| Formula | System | Theory | Remark | Result |
|---|---|---|---|---|
| initially bare Ge(100), with buckled dimers (p(2×2)), after adsorbing 7.8 Cl per nm² | reaction HCl(g) → Cl(surface) + 1/2 H2(g), 1.28 nm² cell | RPBE//r²SCAN+rVV10 | r2SCAN+rVV10 missed its lab check on metals; a rebuilt layer, which a real surface needn't reach | mean reaction energy between zero coverage and this coverage -0.60 eV |
| GaN(10-10) whose top Ga and N atoms carry one OH and one H respectively, after Cl has displaced 2.0 OH per nm² | reaction OH(surface) + HCl(g) → Cl(surface) + H2O(g), 0.99 nm^2 surface supercell | r²SCAN+rVV10 | not checked against measurements | mean reaction energy between zero coverage and this coverage -0.55 eV; avg. reaction energy, initial coverage 1.0 nm⁻², final coverage as stated -0.53 eV |